Simulation summary

compound, symmetry, functional, remark, result
monoclinic Li2Fe(SO4)2, -, hybrid DFT (HSE06), -, theoretical lowest direct bandgap 4.22 eV
CuMnHfS4, Imma, hybrid DFT (HSE06), -, theoretical lowest direct bandgap 0.67 eV
monoclinic TlYFeCl6, "C2, #5", hybrid DFT (HSE06), -, theoretical lowest direct bandgap 3.81 eV; theoretical electronic band gap Eg with SOC included 3.72 eV
chalcopyrite GaAlN2, -, GW (G₀W₀@r²SCAN), -, theoretical lowest direct bandgap 4.72 eV; quasiparticle weight at the valence band maximum 0.79; Z(CBM) 0.83; theoretical electronic band gap Eg with SOC included 4.72 eV; theoretical lowest direct bandgap including spin-orbit interaction 4.72 eV
rhombohedral RbK2PuI6, "R3, #146", hybrid DFT (HSE06), -, theoretical lowest direct bandgap 3.04 eV
triclinic CsMnTiS3, "P-1, #2", hybrid DFT (HSE06), -, theoretical lowest direct bandgap 1.90 eV
monoclinic CsK2CuF6, "P2_1/c, #14", DFT (r2SCAN), -, theoretical lowest direct bandgap 2.25 eV
La3PuO6, R-3, r²SCAN+U, -, theoretical lowest direct bandgap 0.98 eV; theoretical electronic band gap Eg with SOC included 0.46 eV
LiInUBr6, P-31c, hybrid DFT (HSE06), -, theoretical lowest direct bandgap 2.26 eV
Ba2AlGeP, P21/m, hybrid DFT (HSE06), -, theoretical lowest direct bandgap 0.85 eV; theoretical electronic band gap Eg with SOC included 0.59 eV
monoclinic La4FeOS6, "Cm, #8", hybrid DFT (HSE06), -, theoretical lowest direct bandgap 1.95 eV
Tl3PrNd2Se6, C2/m, hybrid DFT (HSE06), 4f levels left out, theoretical lowest direct bandgap 2.41 eV; theoretical electronic band gap Eg with SOC included 1.62 eV; theoretical lowest direct bandgap including spin-orbit interaction 2.24 eV
C4H8N2O2S, P-1, r²SCAN+rVV10, -, theoretical lowest direct bandgap 2.73 eV
orthorhombic CaLa2H8, "Immm, #71", hybrid DFT (HSE06), -, theoretical lowest direct bandgap 2.84 eV; theoretical electronic band gap Eg with SOC included 2.02 eV
trigonal Sr3Cr2MoO9, "P-3m1, #164", hybrid DFT (HSE06), -, theoretical lowest direct bandgap 2.45 eV
monoclinic Na3UTi2S6, "C2/m, #12", hybrid DFT (HSE06), -, theoretical lowest direct bandgap 1.06 eV
monoclinic PbSeCl, "C2/m, #12", hybrid DFT (HSE06), -, theoretical lowest direct bandgap 1.76 eV; theoretical electronic band gap Eg with SOC included 1.43 eV; theoretical lowest direct bandgap including spin-orbit interaction 1.47 eV
monoclinic Tl2HfSnTe4, "P2/m, #10", r²SCAN+rVV10, -, theoretical lowest direct bandgap 0.05 eV; theoretical electronic band gap Eg with SOC included 0.00 eV
cubic Sr2MnTiO6, "Pm-3m, #221", hybrid DFT (HSE06), -, theoretical lowest direct bandgap 1.95 eV
monoclinic CsYGeSe3, "P2_1/m, #11", hybrid DFT (HSE06), -, theoretical lowest direct bandgap 1.61 eV; theoretical electronic band gap Eg with SOC included 1.51 eV
half-Heusler NbCoSn, -, hybrid DFT (HSE06), -, theoretical lowest direct bandgap 1.69 eV; theoretical electronic band gap Eg with SOC included 1.41 eV; theoretical lowest direct bandgap including spin-orbit interaction 1.53 eV
monoclinic La2CdO4, "C2/m, #12", hybrid DFT (HSE06), -, theoretical lowest direct bandgap 3.74 eV; theoretical electronic band gap Eg with SOC included 3.74 eV
C10H15N9Zn, P-1, hybrid DFT (HSE06), -, theoretical lowest direct bandgap 3.19 eV; theoretical electronic band gap Eg with SOC included 3.17 eV
monoclinic Cs2MnI2Cl2, "C2/m, #12", hybrid DFT (HSE06), -, theoretical lowest direct bandgap 4.75 eV; theoretical electronic band gap Eg with SOC included 4.42 eV